DFT results

Calculations on a Ru-vacancy complex (Ru_{W}–V_{W}) in cubic W (space group Im3̄m) (most stable configuration on the diffusion path) with r2SCAN (remark: the same calculation in PBEsol missed its lab check) yield a relaxation volume ΔV_rel of -7.7 Å^3.
With DD-r²SCAN, we obtain for Pd replacing Ga in hexagonal GaN (energetically preferred configuration in each charge state) (remark: not checked against measurements) a V_rel (q = 0) of 5.4 Å^3, a strain derivative of the formation energy in charge state 0 under tensile biaxial strain in the (001) plane of -104 meV/% and a dE_f/dε (uniaxial stress ∥ [100], tensile ε > 0, q = 0) of -35 meV/%.